DFT results

Task: estimate the r2SCAN+U result for MnScTiO5 (space group P-1).
Answer: highest magnetic moment on any atom 3.31 Bohr magnetons, magnetic polarization J 0.00 T and min(E_non-FM) − EFM -3 meV per magnetic atom

Task: estimate the r²SCAN result for PtTe4Ti (space group P-3m1) (remark: the magnetic order is undecided).
Answer: highest magnetic moment on any atom 0.22 Bohr magnetons, magnetic polarization J 0.01 T, absolute DOS spin polarization at EF 54 % and min(E_non-FM) − EFM 0.1 meV per magnetic atom

Task: estimate the r²SCAN result for GaMnSi (space group P4/mmm).
Answer: highest magnetic moment on any atom 2.27 Bohr magnetons, magnetic polarization J 0.59 T, absolute DOS spin polarization at EF 18 % and min(E_non-FM) − EFM 7 meV per magnetic atom

Task: estimate the r²SCAN result for HfN5NiY3 (space group R3m) (remark: the magnetic order is undecided).
Answer: highest magnetic moment on any atom 1.22 Bohr magnetons, magnetic polarization J 0.16 T and min(E_non-FM) − EFM 0.0 meV per magnetic atom